Calculated properties

r²SCAN+D4 predicts that a neutral missing Ga atom (next to 4 As) in InGa2N2As (#156) (48 atoms per supercell, pure elements as reference) (remark: doubtful) has a formation energy of 0.2 eV. HSE06 hybrid DFT gives Al4AsPSb2 (#5) a density of 3.772 g/cm³, a mean distance to the nearest neighbour of 2.470 Å, a mean distance from As to its 4 nearest neighbours of 2.471 Å and a mean distance from P to its 4 nearest neighbours of 2.397 Å. DFT (PBEsol) gives a (1 0 0)-oriented Ru2Co3 surface (#12) (film thickness 10.9 Å) (remark: doubtful) a surface energy of 3.2 J/m². r2SCAN meta-GGA predicts that a Si dopant on a Sb site in CdInSbTe (#160) (site fraction 1/7) has a lattice constant a of 4.590 Å, a lattice constant c of 22.74 Å, a mean distance from the doped site to its 4 nearest neighbours of 2.584 Å and a change in volume per atom of -1.942 %. PBEsol+D3 predicts that a neutral K-on-Cs antisite in CsK2Cu3Sb2 (R-3m) (32-atom cell, from the pure elements) (remark: doubtful: it includes the strain energy of another functional's geometry) has a formation energy of 0.4 eV. MS2 gives a (1 1 0)-oriented B-Ta2O5 surface (film thickness 9.1 Å) (remark: doubtful: it includes the strain energy of another functional's geometry) a surface energy of 1.0 J/m². BLYP predicts that the (100) surface of Pd2GeSi (P21) (4.9 Å film) has a density of states within about 0.2 eV of the Fermi level of 0.317 states/eV per atom. r2SCAN meta-GGA gives a neutral Cd-on-Zn antisite (site 1 of 3) in Cd2Zn3S3Se2 (Cm) (30-atom cell, from the pure elements) a formation energy of 0.1 eV. DFT (PBEsol) predicts that a thin (001)-oriented layer of IrBiO4 (about 7 Å thick, orientation given in the ordered crystal's axes, with antimony in place of the outermost bismuth) has a magnetic moment of 0.0 μB per atom. vdW-DF-cx gives a (100) film of TaVMo (about 8 Å thick (on the ordered crystal's own axes)) a calculated band gap of 0.0 eV. r2SCAN meta-GGA predicts that Ni10InSn5 (#71) has a mean distance from Sn to its 12 nearest neighbours of 2.748 Å. r2SCAN meta-GGA gives a neutral Te vacancy in In2AlTe4 (I-42m) (28-atom cell) a mean outward shift of the defect site's first shell of neighbours of -0.668 Å and a largest shift of a host atom of 0.797 Å. HISS gives the (110) surface of Mg3MoN4 (C2/m) (11.2 Å film) an electron affinity of 2.2 eV. MACE-MPA-0 (machine-learned potential) gives HfTi2V2N5 (#139) a shear modulus (Hill average) of 127.1 GPa, a Young's modulus (Hill average) of 326.5 GPa, an elastic constant C11 of 462.7 GPa, an elastic constant C12 of 208.8 GPa, an elastic constant C13 of 142.6 GPa and an elastic constant C33 of 384.3 GPa. DFT-LDA predicts that the (0001) surface of Ru2Rh (P-3m1) (12.8 Å film) has a calculated band gap of 0.0 eV. PET-MAD-S 1.6+D3(BJ) (machine-learned potential) gives InAl3As3Sb (#8) a volume of 25 Å³ per atom. r2SCAN meta-GGA predicts that a neutral missing Mg atom (site 2 of 3) in Mg5Rh6Bi (#12) (36-atom simulation cell) has a mean outward shift of the defect site's first shell of neighbours of -0.067 Å and a largest shift of a host atom of 0.084 Å. HSE06 hybrid DFT predicts that a (11-20)-oriented ZrTiNi2Ge2 surface (#160) (film thickness 8.1 Å) has an ionization energy of 4.0 eV. DFT-LDA gives Ca2IrAgC (#123) a density of states within about 0.4 eV of the Fermi level of 0.373 states/eV per atom. PET-OMat-S (machine-learned potential) predicts that a (1 0 0)-oriented Ni4Au3 surface (#139) (film thickness 4.1 Å) has a surface energy of 1.5 J/m². HSE06+D3 predicts that Sr2ZnO2I2 (#139) has a calculated smallest direct gap of 4.011 eV. DFT (PBEsol) predicts that a (1 0 1)-oriented Nb2Co surface (#140) (film thickness 5.7 Å) has a density of states within about 0.2 eV of the Fermi level of 1.240 states/eV per atom. HSE06 hybrid DFT gives a neutral missing Si atom in Ti4SiC2S (#187) (32 atoms per supercell, pure elements as reference) (remark: doubtful: it includes the strain energy of another functional's geometry) a formation energy of 2.2 eV. HISS predicts that a (1 0 0)-oriented Mg2AgGaSe4 surface (#121) (film thickness 11.9 Å) has a calculated smallest direct gap of 2.403 eV. HSE06 hybrid DFT gives a (0001)-oriented Ba2NiF6 surface (#164) (film thickness 9.0 Å) a largest spin moment on one atom of 1.778 μB. HSE06 hybrid DFT gives a neutral Cu vacancy in TlCuMnSe2 (I-4m2) (25-atom cell) (remark: not the ground state) a calculated widest gap near the Fermi level of 1.260 eV, a calculated gap between filled and empty levels of 0.000 eV, a net spin moment of the cell of 24 μB and a largest spin moment on one atom of 4.408 μB. DFT (PBEsol) predicts that a (0 1 0)-oriented LaPd2Sn2 surface (#12) (film thickness 13.6 Å) has a surface energy of 1.3 J/m². PBEsol+D3 predicts that a (11-20)-oriented Lu2O2Se surface (#164) (film thickness 7.4 Å) has an electron affinity of 2.4 eV. HSE12s predicts that a (1 1 0)-oriented Mg4In5Ga surface (#123) (film thickness 9.1 Å) has a work function of 4.0 eV. HSE12 predicts that the (11-20) surface of Nb3WC4 (R-3m) (6.3 Å film) (remark: doubtful) has a density of states within about 0.2 eV of the Fermi level of 0.283 states/eV per atom. HSE06 hybrid DFT gives a thin (100)-oriented layer of SrScP (about 10 Å thick, orientation given in the ordered crystal's axes, with yttrium in place of the outermost scandium) a density of states within about 0.2 eV of the Fermi level of 0.461 states/eV per atom. HSE06 hybrid DFT gives Fe7Co5Ni2 (#123) a density of states within about 0.4 eV of the Fermi level of 0.170 states/eV per atom, a spin polarisation near the Fermi level of 32.79 % and a largest spin moment on one atom of 3.371 μB.